Computed values

monoclinic HfO2 (space group P21/c), Ca on Hf's site next to W on Hf's site, charge +1, spin 1/2, about C1 symmetry, nucleus: Hf with 7 O at 2.05 to 2.26 Å, 3.78 Å from the atom with the most spin / PBEsol on HSE06 geometries (remark: this charge is never the stable one; the isotropic part lacks core polarization) / ¹⁷⁷Hf isotropic hyperfine parameter a_iso: -4.31 MHz / ¹⁷⁷Hf anisotropic hyperfine parameter b (A∥ = a + 2b): 0.02 MHz